Y3Sc4N7 in R-3m, neutral Y vacancy (site 2 of 2), 42-atom cell by r2SCAN -> mean outward shift of the defect site's first shell of neighbours 0.164 Å, largest shift of a host atom 0.165 Å
In5Ga3As8 in Pm, neutral In vacancy (site 4 of 5), 32-atom cell by r2SCAN -> mean outward shift of the defect site's first shell of neighbours -0.158 Å, largest shift of a host atom 0.297 Å